[r2SCAN+rVV10//rev-vdW-DF2] reaction Al(acac)Cl2* → Al(acac)Cl* + Cl* on Al-terminated Ni2Al3(10-11), acac: acetylacetonate (remark: this method puts whole depositions too far uphill): reaction energy with each species adsorbed separately = -0.18 eV
[r2SCAN] tungsten carbide (P-6m2), WC-type, uniaxial compression along [10-10], other stress components relaxed: E_strain at 12% compressive strain = 358.7 meV/atom, E_strain at 14% compressive strain = 495.4 meV/atom